Simulation summary

| Crystal | Symmetry | System | Functional | Remark | Theoretical smallest valence-to-conduction band gap at the same k-point [eV] | measured |
|---|---|---|---|---|---|---|
| monoclinic Bi$_{4}$O$_{3}$S$_{3}$ | P2/m | - | DFT-LDA | - | 0.477 | - |
| B1 InN | - | -0.75% equibiaxial strain in (001) | MS2 | doubtful: the gap is so narrow that the bands may be crossed or inverted | 0.914 | unstrained InN (P63mc): band gap 0.7 eV (approximate) |
| tetragonal K$_{3}$ScF$_{2}$Cl$_{4}$ | I4/mmm | - | PBE0 | - | 6.313 | - |
| AlBSb$_{2}$ | - | two-dimensional structure | DFT (PBE) | - | 1.000 | - |
| Sc$_{2}$Se$_{2}$Te | - | two-dimensional structure, isotropic in-plane strain of +1.5% | HSE03 | - | 1.851 | - |
| trigonal Ba$_{2}$ZrTiS$_{6}$ | P$\bar{3}$m1 | -2.4% equibiaxial strain in (11$\bar{2}$0) | PBE0 | - | 0.872 | - |
| 4H-ZnSe | P6$_{3}$mc | - | GW (G₀W₀@PBE) | - | 2.345 | ZnSe (zincblende, F-43m): band gap 2.7 eV (298 K) |
| trigonal InGa$_{3}$Te$_{2}$Se$_{2}$ | P3m1 | -2.4% equibiaxial strain in (0001) | GW (G₀W₀@PBE) | - | 1.474 | - |